- Fe3Co (Pmma, no. 51), (100) surface plane, 5.9 Å thick film: EAM (force field) surface energy per unit area 1.60 J/m2
- CdHgZnTe3 (P3m1, no. 156), (11-20) surface plane, 9.0 Å thick film: MACE-MPA-0 (machine-learned potential) surface energy per unit area 0.12 J/m2
- antifluorite Na2Se (Fm-3m, no. 225), (110) surface plane, 19.3 Å thick film: GGA-PBEsol (remark: doubtful: it includes the strain energy of another functional's geometry) surface energy per unit area 0.37 J/m2
- NiCu (C2/m, no. 12), (001) surface plane, 12.6 Å thick film: MACE-MPA-0 (machine-learned potential) surface energy per unit area 1.79 J/m2
- PdSbSe (P213), (001) surface, 12.6 Å film: GGA-PBEsol surface energy per unit area 0.57 J/m2
- AlB2-type ScB2, (11-20) surface plane, 6.3 Å thick film: AM05 (remark: doubtful: it includes the strain energy of another functional's geometry) surface energy per unit area 3.47 J/m2
- InAlP2 (R3m, no. 160), (11-20) surface plane, 9.9 Å thick film: revPBE+D3(BJ) (remark: doubtful: it includes the strain energy of another functional's geometry) surface energy per unit area 1.00 J/m2
- MoWSi4 (Cmmm, no. 65), (100) surface plane, 6.8 Å thick film: DFT-LDA (remark: doubtful: it includes the strain energy of another functional's geometry) surface energy per unit area 2.54 J/m2
- AgPd2AuSn2 (P-3m1, no. 164), (10-10) surface plane, 12.1 Å thick film: GGA-PBEsol (remark: doubtful: the cells may differ in a second way, such as a distortion that only some of them made, so their differences needn't come from the stated change) surface energy per unit area 0.96 J/m2
- NiP (Pbca, no. 61), (010) surface plane, 6.9 Å thick film: GGA-PBEsol surface energy per unit area 1.06 J/m2
- Pb5Sb (R32, no. 155), (10-10) surface plane, 3.4 Å thick film: DFT-LDA (remark: doubtful: it includes the strain energy of another functional's geometry) surface energy per unit area 0.59 J/m2
- AgAl (R-3m, no. 166), (10-11) surface plane, 5.1 Å thick film: MACE-MPA-0 (machine-learned potential) surface energy per unit area 0.75 J/m2